## tricarbonyl(1,3-cyclohexadiene)ruthenium adsorbed on amorphous SiO2 with 2.1 OSiMe3 and 2.1 OH per nm², coverage 0.69 per nm², intact
RPBE-D3//r2SCAN+rVV10 results
remark: not checked against measurements; one small patch, and a learned potential made the glass; the surface is metastable, as it has a lower form
E_ad (negative values indicate attraction to the surface): -0.76 eV

## HexSH adsorbed on Si(100)-(2×1), with one OH and one H on each dimer, and every OH on the same side of the row, coverage 0.85 per nm², intact
ωB97M-V//r2SCAN+rVV10 results
remark: not checked against measurements
E_ad (negative values indicate attraction to the surface): -0.76 eV